Simulation summary

According to HSE06 on r2SCAN geometries, an In atom (bonded to 6 O; 3.29 Å from the defect) at an O vacancy (charge +2; the missing O was bonded to 3 In and 1 Zn; nearest metals Zn at 2.0 Å, In at 2.4 Å, In at 2.5 Å, In at 2.6 Å and In at 3.3 Å) in amorphous In-Zn oxide (In:Zn = 2:1) (remark: such values missed their lab check, which had only other elements; a learned potential made the glass) has an indium-115 quadrupolar coupling C_Q of -99 MHz.